We ran r2SCAN on r2SCAN+rVV10 geometries on adsorbed atomic S on α-cristobalite SiO2(101) with 2.4 OSiMe3 and 2.4 OH per nm² (coverage 0.61 per nm²) (remark: one of several forms of this termination; at best metastable, as a reacted form is lower) and found that its ΔE_vac (adsorbate-covered minus adsorbate-free surface) is -0.07 eV.
We ran r2SCAN on r2SCAN+rVV10 geometries on reacted MoF6 (split into F5MoO (with O from the slab, on In) and F (on In)) on hydroxylated bixbyite In2O3(111), with 3.4 bridging OH per nm² (coverage 0.56 per nm²) (remark: other products may be lower) and found that its ΔE_vac (adsorbate-covered minus adsorbate-free surface) is 0.73 eV.
We ran r2SCAN on r2SCAN+rVV10 geometries on intact adsorbed EtOH on Si3N4 (amorphous, 4.3 NH2 + 4.3 NH per nm²) (adsorbed at an areal density of 0.86/nm²) (remark: one small patch, and a learned potential made the glass; the surface is metastable, as it has a lower form) and found that its ΔE_vac (adsorbate-covered minus adsorbate-free surface) is 0.02 eV.
When intact adsorbed GaMe3 on hydroxylated m-ZrO2(-111) slab with 4.5 bridge-bonded OH per nm² of surface (adsorbed at an areal density of 0.75/nm²) is calculated with r2SCAN on r2SCAN+rVV10 geometries (remark: a bond of the surface opens), the ΔE_vac (adsorbate-covered minus adsorbate-free surface) is 0.47 eV.
When the adsorbed product of the step O-AlEt2* + H2O → O-AlEt(OH)* + C2H6 (earlier: AlEt3 monomer binds at O-H and loses Et as C2H6) on amorphous Ta2O5 surface at a coverage of 4.7 OH per nm² (adsorbed at an areal density of 0.79/nm²) is calculated with r2SCAN on r2SCAN+rVV10 geometries (remark: one small patch, and a learned potential made the glass; the surface is metastable, as it has a lower form; the product may have lower forms), the ΔE_vac (adsorbate-covered minus adsorbate-free surface) is 0.73 eV.
We ran r2SCAN on r2SCAN+rVV10 geometries on reacted F2 (split into CH3F (with CH3 from the slab, with no bond to the surface) and F (on Si)) on CH3/Si(111) (1 ML, atop) (adsorbed at an areal density of 0.87/nm²) (remark: other products may be lower) and found that its ΔE_vac (adsorbate-covered minus adsorbate-free surface) is 0.11 eV.
We ran r2SCAN on r2SCAN+rVV10 geometries on intact adsorbed Hf(NEtMe)4 on fluorinated monoclinic HfO2(-111), with 18.3 F per nm² (coverage 0.76 per nm²) (remark: the surface is metastable, as it has a lower form; a bond of the surface opens) and found that its ΔE_vac (adsorbate-covered minus adsorbate-free surface) is -1.64 eV.
We ran r2SCAN on r2SCAN+rVV10 geometries on reacted HBr (split into Br (on Al) and H (on O)) on bare amorphous Al2O3 (coverage 0.90 per nm²) (remark: one small patch, and a learned potential made the glass; other products may be lower) and found that its ΔE_vac (adsorbate-covered minus adsorbate-free surface) is 0.22 eV.